Calculated properties

| Crystal | System | Functional | Remark | Electric quadrupole coupling constant C_Q of the O-17 nucleus [MHz] |
|---|---|---|---|---|
| a-InGaZnO4 | O atom (bonded to 1 Ga and 3 Zn; 3.30 Å from the defect) at an O vacancy (charge 0; the missing O was bonded to 1 Ga and 2 Zn; nearest metals Ga at 1.5 Å, Zn at 1.5 Å, Zn at 2.2 Å, Ga at 3.2 Å and Ga at 3.6 Å) | LAK on r2SCAN geometries | such values missed their lab check; a learned potential made the glass | -3.01 |